Ru self-diffusion along the (11-23)[1-100] symmetric tilt grain boundary in hcp Ru / PBEsol (remark: the same calculation in r2SCAN missed its lab check) / migration barrier of the Ru vacancy (along [1-100]) 1.06 eV / migration barrier of the Ru vacancy (along [11-2-2]) 1.13 eV / migration barrier of the Ru self-interstitial (along [1-100]) 0.72 eV / migration barrier of the Ru self-interstitial (along [11-2-2]) 0.72 eV
Ru self-diffusion along the coincidence interface of Ru(0001) with TiN(001), domain-matched at 16:11 surface unit cells, 4.3° twist, TiN carrying strains of 3.1% and -0.2% / RPBE (remark: the same calculation in r2SCAN missed its lab check; an idealized interface) / migration barrier of the Ru vacancy (along [2-1-10]) 1.90 eV / migration barrier of the Ru vacancy (along [01-10]) 1.90 eV / migration barrier of the Ru self-interstitial (along [2-1-10]) 0.95 eV / migration barrier of the Ru self-interstitial (along [01-10]) 0.95 eV